Computed values

At the r²SCAN level, SnO2 (P42/mnm) with Bi on 4.17% of the Sn sites (1.1×10²¹ cm⁻³) (periodic array of neutral dopants, at the undoped r2SCAN lattice) (remark: not checked against measurements) shows an average linear lattice strain if the cell were allowed to relax of 0.359 %, a lattice strain parallel to c on releasing the cell constraint of 0.418 %, a linear strain transverse to c on releasing the cell constraint of 0.330 %, a doping-induced linear strain coefficient β (ε = βN) of 3.12 Å3 and a calculated energy gap change attributable purely to doping-induced lattice strain of -0.127 eV.
According to r²SCAN, heavily bismuth-doped InAs (F-43m, 1.1×10²¹ dopant atoms/cm³ on 6.25% of the arsenic sites) (periodic array of neutral dopants, at the undoped r2SCAN+rVV10 lattice) (remark: not checked against measurements) has an average linear lattice strain if the cell were allowed to relax of 0.629 %, a doping-induced linear strain coefficient β (ε = βN) of 5.66 Å3 and a calculated energy gap change attributable purely to doping-induced lattice strain of -0.104 eV.
According to r²SCAN, GaN:Cd (P63mc, [Cd] = 2.7×10²¹ cm⁻³, 6.25% of Ga sites) (periodic array of neutral dopants, at the undoped r2SCAN lattice) (remark: not checked against measurements) has an average linear lattice strain if the cell were allowed to relax of 0.733 %, a lattice strain parallel to c on releasing the cell constraint of 1.132 %, a linear strain transverse to c on releasing the cell constraint of 0.534 %, a doping-induced linear strain coefficient β (ε = βN) of 2.67 Å3 and a calculated energy gap change attributable purely to doping-induced lattice strain of -0.167 eV.
At the r²SCAN level, InGaZnO4 (R3m) with Hf on 6.25% of the Ga sites (7.7×10²⁰ cm⁻³) (crystal with Ga and Zn in separate layers, periodic array of neutral dopants, at the undoped r2SCAN lattice) (remark: not checked against measurements) shows an average linear lattice strain if the cell were allowed to relax of 0.323 %, a lattice strain parallel to c on releasing the cell constraint of 0.311 %, a linear strain transverse to c on releasing the cell constraint of 0.329 %, a doping-induced linear strain coefficient β (ε = βN) of 4.22 Å3 and a calculated energy gap change attributable purely to doping-induced lattice strain of -0.037 eV.
According to r²SCAN, InAs (space group F-43m) doped with 6.6×10²⁰ cm⁻³ Ge occupying 3.7% of the In sublattice (periodic array of neutral dopants, at the undoped r2SCAN+rVV10 lattice) (remark: not checked against measurements; rough, as the carriers share unlike valleys) has an average linear lattice strain if the cell were allowed to relax of -0.066 %, a doping-induced linear strain coefficient β (ε = βN) of -1.01 Å3 and a calculated energy gap change attributable purely to doping-induced lattice strain of 0.011 eV.
At the r²SCAN level, 4H-SiC (P63mc) doped with gallium to 1.0×10²¹ cm⁻³ (2.08% of the carbon sites) (periodic array of neutral dopants, site beside 4 Si (hexagonal), at the undoped r2SCAN lattice, site symmetry 3m) (remark: not checked against measurements; another form is close in energy, and other methods may prefer it) shows an average linear lattice strain if the cell were allowed to relax of 0.568 %, a lattice strain parallel to c on releasing the cell constraint of 0.701 %, a linear strain transverse to c on releasing the cell constraint of 0.502 %, a doping-induced linear strain coefficient β (ε = βN) of 5.64 Å3 and a calculated energy gap change attributable purely to doping-induced lattice strain of -0.009 eV.
According to r²SCAN, 4H-SiC (P63mc) doped with nitrogen to 1.0×10²¹ cm⁻³ (2.08% of the silicon sites) (periodic array of neutral dopants, site beside 4 C (hexagonal), at the undoped r2SCAN lattice, site symmetry 3m) (remark: not checked against measurements; another form is close in energy, and other methods may prefer it) has an average linear lattice strain if the cell were allowed to relax of -0.178 %, a lattice strain parallel to c on releasing the cell constraint of 0.258 %, a linear strain transverse to c on releasing the cell constraint of -0.396 %, a doping-induced linear strain coefficient β (ε = βN) of -1.76 Å3 and a calculated energy gap change attributable purely to doping-induced lattice strain of -0.034 eV.
According to r²SCAN, Sb-substituted InGaZnO4 (R3m, 11.1% of the Zn sublattice, 1.4×10²¹ cm⁻³) (crystal with Ga and Zn in separate layers, periodic array of neutral dopants, at the undoped r2SCAN lattice) (remark: not checked against measurements) has an average linear lattice strain if the cell were allowed to relax of 0.624 %, a lattice strain parallel to c on releasing the cell constraint of 1.057 %, a linear strain transverse to c on releasing the cell constraint of 0.408 %, a doping-induced linear strain coefficient β (ε = βN) of 4.58 Å3 and a calculated energy gap change attributable purely to doping-induced lattice strain of -0.083 eV.
At the r²SCAN level, silicon (space group Fd-3m) substitutionally doped with carbon to 3.9×10²⁰ atoms/cm³ (0.781 atomic percent) (periodic array of neutral dopants, at the undoped r2SCAN lattice) shows an average linear lattice strain if the cell were allowed to relax of -0.311 % and a doping-induced linear strain coefficient β (ε = βN) of -8.04 Å3.
According to r²SCAN, Sn-substituted R3m InGaZnO4 (Zn-site fraction 6.25%, dopant density 7.7×10²⁰ cm⁻³) (crystal with Ga and Zn in separate layers, periodic array of neutral dopants, at the undoped r2SCAN lattice) (remark: not checked against measurements) has an average linear lattice strain if the cell were allowed to relax of 0.350 %, a lattice strain parallel to c on releasing the cell constraint of 0.536 %, a linear strain transverse to c on releasing the cell constraint of 0.257 %, a doping-induced linear strain coefficient β (ε = βN) of 4.56 Å3 and a calculated energy gap change attributable purely to doping-induced lattice strain of -0.045 eV.
According to r²SCAN, SnO2 (tetragonal, P42/mnm) with 3.12% Si occupancy of the Sn site (8.6×10²⁰ cm⁻³) (periodic array of neutral dopants, at the undoped r2SCAN lattice) (remark: not checked against measurements) has an average linear lattice strain if the cell were allowed to relax of -0.398 %, a lattice strain parallel to c on releasing the cell constraint of -0.500 %, a linear strain transverse to c on releasing the cell constraint of -0.347 %, a doping-induced linear strain coefficient β (ε = βN) of -4.62 Å3 and a calculated energy gap change attributable purely to doping-induced lattice strain of 0.143 eV.
According to r²SCAN, 3C-SiC (space group F-43m) with 0.926% of the Si atoms replaced by Sb (4.5×10²⁰ cm⁻³) (periodic array of neutral dopants, at the undoped r2SCAN lattice) (remark: not checked against measurements) has an average linear lattice strain if the cell were allowed to relax of 0.127 %, a doping-induced linear strain coefficient β (ε = βN) of 2.85 Å3 and a calculated energy gap change attributable purely to doping-induced lattice strain of 0.002 eV.
At the r²SCAN level, SiGe (space group F-43m) doped with 3.7×10²⁰ cm⁻³ C occupying 1.56% of the Si sublattice (ordered alloy, periodic array of neutral dopants, at the undoped r2SCAN lattice) (remark: not checked against measurements) shows an average linear lattice strain if the cell were allowed to relax of -0.256 %, a doping-induced linear strain coefficient β (ε = βN) of -6.99 Å3 and a calculated energy gap change attributable purely to doping-induced lattice strain of -0.012 eV.
According to r²SCAN, 3C-SiC (space group F-43m) with 1.56% of the Si atoms replaced by Sn (7.6×10²⁰ cm⁻³) (periodic array of neutral dopants, at the undoped r2SCAN lattice) (remark: not checked against measurements) has an average linear lattice strain if the cell were allowed to relax of 0.248 %, a doping-induced linear strain coefficient β (ε = βN) of 3.29 Å3 and a calculated energy gap change attributable purely to doping-induced lattice strain of 0.005 eV.
According to r²SCAN, Ge (Fd-3m) with Bi on 3.12% of the Ge sites (1.4×10²¹ cm⁻³) (periodic array of neutral dopants, at the undoped r2SCAN lattice) (remark: rough, as the carriers share unlike valleys) has an average linear lattice strain if the cell were allowed to relax of 0.959 % and a doping-induced linear strain coefficient β (ε = βN) of 7.02 Å3.
According to r²SCAN+rVV10, 2H-MoS2 (P63/mmc) with Ta on 4.17% of the Mo sites (7.7×10²⁰ cm⁻³) (bulk layered crystal, periodic array of neutral dopants, at the undoped r2SCAN+rVV10 lattice) (remark: not checked against measurements) has an average linear lattice strain if the cell were allowed to relax of -0.059 %, a lattice strain parallel to c on releasing the cell constraint of -0.843 %, a linear strain transverse to c on releasing the cell constraint of 0.333 %, a doping-induced linear strain coefficient β (ε = βN) of -0.76 Å3 and a calculated energy gap change attributable purely to doping-induced lattice strain of -0.051 eV.